formula, space group, functional, result
Tl3ThSb3Se8, R-3m, r2SCAN+rVV10, EFG tensor eigenvalue Vzz for Tl -6.80 ×10²¹ V/m²; quadrupole asymmetry parameter for thallium 0.06; EFG tensor eigenvalue Vzz for Th 10.1 ×10²¹ V/m²; quadrupole asymmetry parameter for thorium 0.00; magnitude of the Th quadrupole coupling constant 762 MHz; position of the highest-frequency peak in the thorium NQR spectrum 229 MHz
Pd2Bi3, R-3c, r2SCAN+rVV10, width of the energy range where the principal components of Re ε differ in sign 0.00 eV; average imaginary part of the interband relative permittivity (800–2500 nm) 73
CuAuZn2, Pmmn, r²SCAN, "L* value 90; CIELAB a* (+ red, − green) -3; CIELAB b* 28; C*ab 28"
monoclinic C₁₅H₆F₄INO, P2₁, r2SCAN+rVV10, average Bader charge of C 0.31 e; average Bader charge of H 0.07 e; average Bader charge of O -1.18 e; average Bader charge of N -1.33 e; average Bader charge of I 0.19 e; average Bader charge of F -0.68 e